O vacancy decorated with 2 H atoms near the amorphous ZrO₂/amorphous SiO₂ interface, 1.2 Å into the amorphous ZrO2 from interface 1 / TASK (remark: one site in one model; a metastable level in HSE06; the passivant doesn't stay bonded at the defect; the defect moves or rebonds away from this site; a nearby site is lower; a lower state of another sort isn't counted; the same calculation in HSE06 missed its lab check) / thermodynamic charge-state transition energy (+4/+3) measured from the valence band top of amorphous ZrO₂: 3.45 eV
extra H atom at an interstitial site near the amorphous ZrO₂/amorphous Al₂O₃ interface, 1.9 Å into the amorphous ZrO2 from interface 2, bonded to 1 O at charge +1, bonded to 2 Zr at charge -1 / TASK (remark: one site in one model; a metastable level in HSE06; the glass itself may hold the carrier; the H stays a proton, with its electrons on the stack's own atoms; the same calculation in HSE06 missed its lab check) / thermodynamic charge-state transition energy (+1/0) measured from the valence band top of amorphous ZrO₂: 3.90 eV